Calculated properties

HSE06 hybrid DFT run on La6AlTe2 (P-62m), (10-10) surface, 22.4 Å film (remark: doubtful: it includes the strain energy of another functional's geometry) finished: surface energy γ = 0.6 J m-2
r2SCAN meta-GGA run on V (Im-3m), (10-11) surface, 10.2 Å film finished: surface energy γ = 2.6 J m-2; vs observed: V (bcc, Im-3m): mean surface energy = 2.5 J/m²
r2SCAN meta-GGA run on Ru3Co (P6_3/mmc), (10-10) surface, 9.1 Å film (remark: doubtful: it includes the strain energy of another functional's geometry) finished: surface energy γ = 2.8 J m-2
PET-OMat-S (machine-learned potential) run on KTmS2 (R-3m), (11-20) surface, 6.0 Å film finished: surface energy γ = 0.7 J m-2
DFT (PBEsol) run on BeCdSe2 (Pmc2_1), (110) surface, 13.5 Å film finished: surface energy γ = 0.3 J m-2
r2SCAN meta-GGA run on TiV2Mn (Immm), (100) surface, 7.3 Å film (remark: doubtful) finished: surface energy γ = 2.1 J m-2
HSE12s run on Mg2Pd4AuBi (R-3m), (11-20) surface, 6.8 Å film (remark: doubtful: it includes the strain energy of another functional's geometry) finished: surface energy γ = 0.9 J m-2
DFT-LDA run on MgScCu2Ga2 (P-3m1), (11-20) surface, 8.5 Å film (remark: doubtful: it includes the strain energy of another functional's geometry) finished: surface energy γ = 1.5 J m-2
DFT (PBEsol) run on TlHfS2F (P2_1/m), (010) surface, 7.3 Å film finished: surface energy γ = 0.5 J m-2
MACE-MPA-0 (machine-learned potential) run on Y2Co2Ga (Cmmm), (100) surface, 7.4 Å film finished: surface energy γ = 1.3 J m-2
DFT (PBEsol) run on Ir5Rh4 (Immm), (010) surface, 8.1 Å film finished: surface energy γ = 3.3 J m-2
r2SCAN meta-GGA run on YScCu2O4 (P-3m1), (11-20) surface, 6.7 Å film finished: surface energy γ = 1.0 J m-2
DFT (PBEsol) run on La4Zn3Ga (R-3m), (11-20) surface, 7.8 Å film (remark: doubtful: the cell's symmetry or starting geometry may have kept it from a lower structure) finished: surface energy γ = 0.9 J m-2
HSE06 hybrid DFT run on PtNi4CuAl4 (Amm2), (010) surface, 7.6 Å film (remark: doubtful: it includes the strain energy of another functional's geometry) finished: surface energy γ = 1.9 J m-2
r2SCAN meta-GGA run on PdTe (R3m), (11-20) surface, 11.0 Å film finished: surface energy γ = 0.5 J m-2
HSE06 hybrid DFT run on In2Al3P2As3 (Imm2), (100) surface, 8.1 Å film finished: surface energy γ = 0.7 J m-2
HSE06 hybrid DFT run on VPt7 (I4/mmm), (100) surface, 9.7 Å film (remark: doubtful: it includes the strain energy of another functional's geometry) finished: surface energy γ = 2.1 J m-2
DFT-LDA run on Ag7Cu2 (P-1), (010) surface, 9.6 Å film (remark: doubtful: it includes the strain energy of another functional's geometry) finished: surface energy γ = 1.7 J m-2
MACE-MPA-0 (machine-learned potential) run on CoAg2Cu2 (I4/mmm), (001) surface, 9.0 Å film finished: surface energy γ = 0.8 J m-2
DFT (PBEsol) run on Pt6Ga8Ge (R-3), (10-11) surface, 11.8 Å film finished: surface energy γ = 1.4 J m-2
HISS run on Ru4NiSi5 (C2/m), (100) surface, 17.6 Å film (remark: doubtful: it includes the strain energy of another functional's geometry) finished: surface energy γ = 1.7 J m-2
PET-OMat-S (machine-learned potential) run on VCo2Si3 (R3m), (11-20) surface, 5.6 Å film finished: surface energy γ = 2.0 J m-2
DFT (PBEsol) run on Ta7Mo (I4/mmm), (100) surface, 11.5 Å film finished: surface energy γ = 2.7 J m-2
PET-MAD-S 1.6 (machine-learned potential) run on Li2CdGe (Fm-3m), (110) surface, 4.5 Å film finished: surface energy γ = 0.5 J m-2
HSE06 hybrid DFT run on MgSc5Ni4 (P4/mmm), (110) surface, 8.9 Å film (remark: doubtful: it includes the strain energy of another functional's geometry) finished: surface energy γ = 1.3 J m-2
PBEsol+SOC run on WMnFeAl (F-43m), (110) surface, 4.1 Å film finished: surface energy γ = 2.9 J m-2
DFT (PBEsol) run on Sr4SbTe2Cl (I4/mmm), (100) surface, 13.0 Å film finished: surface energy γ = 0.3 J m-2
SevenNet-l3i5 (machine-learned potential) run on ScTe (P63/mmc), (11-20) surface, 10.2 Å film finished: surface energy γ = 0.5 J m-2
HSE06 hybrid DFT run on CrGeO4 (I4_1md), (110) surface, 6.6 Å film (remark: doubtful: it includes the strain energy of another functional's geometry) finished: surface energy γ = 1.3 J m-2
AM05 run on BaCuPS4 (I-4), (100) surface, 6.8 Å film (remark: doubtful: it includes the strain energy of another functional's geometry) finished: surface energy γ = 0.1 J m-2
HSE06 hybrid DFT run on LaYCu2Si2 (P-3m1), (11-20) surface, 4.1 Å film (remark: doubtful: it includes the strain energy of another functional's geometry) finished: surface energy γ = 1.4 J m-2
SCAN+rVV10 run on AlBP2 (Pmn2_1), (100) surface, 8.6 Å film (remark: doubtful: it includes the strain energy of another functional's geometry) finished: surface energy γ = 0.8 J m-2